First-principles data

[rev-vdW-DF2] OH adsorbed on the ZrAl3(110) surface, D0₂₃ structure, Al-terminated (remark: this method missed its lab check): formation energy with H2O(g) and H2(g) as reference states = -1.68 eV
[HSE06 hybrid DFT] an O vacancy near the interface of HfO2 on GaAs(110), 3.2 Å into the amorphous HfO2 from interface 1, the upper (110) face of GaAs against HfO2, at a site bonded to 4 Hf, Fermi level at the VBM of GaAs, against O2 molecules (remark: one site in one model; not checked against measurements): formation energy for a defect charge of +1 = 5.83 eV, formation energy for a defect charge of 0 = 6.27 eV
[HSE06 hybrid DFT] Al vacancy near the interface of Si3N4 deposited on the polar faces of Al0.25Ga0.75N, 3.9 Å into the Al0.25Ga0.75N from interface 2, the N face, (000-1), of Al0.25Ga0.75N against Si3N4, at a site bonded to 4 N, Fermi level at the VBM of Al0.25Ga0.75N, against fcc Al (remark: one site in one model; a nearby site is lower; a lower state of another sort isn't counted; a hybrid's energy for a metal is a doubtful reference; not checked against measurements): formation energy for a defect charge of -2 = 13.14 eV
[HSE06 hybrid DFT] near-interface Ge vacancy in HfO2/Ge(001), 4.7 Å deep on the Ge side of interface 1, upper Ge(001)/HfO2, 4-fold Ge-bonded site, Fermi level at the valence-band maximum of Ge, relative to Ge (remark: one site in one model; not checked against measurements): formation energy for a defect charge of +2 = 3.56 eV, formation energy for a defect charge of +1 = 3.22 eV, formation energy for a defect charge of 0 = 2.96 eV, formation energy for a defect charge of -3 = 3.97 eV